Simulation summary

1. LuRhSn [P-62m, No. 189]: PET-OMat-S (machine-learned potential) volume 20 Å^3/atom
2. MgGa2 [I4/mmm, No. 139]: GAM bulk elastic modulus 50 GPa
3. AgAuCu4I4Br4 [Imm2]: BLYP density of states within about 0.4 eV of the Fermi energy 0.781 states/eV per atom
4. Y3PTe2, slab cut parallel to the (10-10) plane, ca. 11 Å thick, in the ordered crystal's own setting: DFT-r2SCAN calculated electronic band gap 0.0 eV